First-principles data

| Formula | Symmetry | Functional | Volume per atom [A^3/atom] |
|---|---|---|---|
| HfNbC2 | R-3m | PBEsol | 11.6 |
| LaSeBr | Pnma | PBE | 28.1 |